First-principles data

crystal & symmetry & case & functional & remark & surface energy σ [J/m^2] \\
\hline
orthorhombic lead zirconium oxide & - & (100) surface plane & DFT-r2SCAN & - & 1.05 \\
tetragonal O6 Pt1 Sn2 & P4$_{2}$/mnm & (111) surface plane & DFT-r2SCAN & may be polar & 1.76 \\
trigonal As3 Ca2 Ga1 In1 Pt1 & P3m1 & (0001) surface plane & r²SCAN+rVV10 & - & 0.97 \\
hexagonal Ti2 Zr1 & P6/mmm & (0001) surface plane & DFT-r2SCAN & - & 1.97 \\
Ni2Si & Pnma & (013) surface, no spin & DFT-r2SCAN & - & 1.92 \\
tetragonal Al1 Cu2 Ga1 Se4 & I$\bar{4}$ & (100) surface plane & DFT-r2SCAN & - & 0.80 \\
SrMg2Si2 & I4/mmm & (112) surface & DFT-r2SCAN & - & 0.83 \\
CaAgI3 & C2/c & (110) surface & DFT-r2SCAN & - & 0.13 \\
orthorhombic Ga3 Ge1 Mg1 N5 & C222$_{1}$ & (011) surface plane & DFT-r2SCAN & - & 1.98 \\
hexagonal Sb$_{2}$Te & - & (0001) surface plane & r²SCAN+rVV10 & - & 0.21 \\
monoclinic Ag$_{3}$PS$_{4}$ (silver tetrathiophosphate) & Cm & (11$\bar{1}$) surface plane & r²SCAN+rVV10 & - & 0.42 \\
tetragonal B2 C2 Y1 & P4/mbm & (101) surface plane & DFT-r2SCAN & - & 1.91 \\